## adsorbate-free Ru (0001) facet, surface Ru atom (bonded to 9 Ru, and to Ru of the adsorbate; level with the adsorbate-free surface's top heavy atom; one of 2 alike) beside reacted RuCp2 (split into C10H9Ru (on Ru) and H (on Ru)), adsorption density 0.99 nm⁻²
RPBE ΔSCF on r2SCAN+rVV10 geometries results
remark: its lab check passed, but had no case like this; other products may be lower
core-level Ru 3d5/2 binding energy (from the Fermi level, calibrated to one measured line): 279.70 eV
core-level Ru 3d5/2 binding-energy shift (relative to the substrate's own line): -0.30 eV